Computed values

AgAu₂MnS₄ in I4̄2m, tetragonal; WC (remark: doubtful: it includes the strain energy of another functional's geometry); energy of mixing from MnAg3S4 and MnAu3S4 in the I-42m structure -13.33 meV/atom
Ag₂AuMnS₄ in I4̄2m, tetragonal; WC (remark: doubtful: it includes the strain energy of another functional's geometry); energy of mixing from MnAg3S4 and MnAu3S4 in the I-42m structure -10.97 meV/atom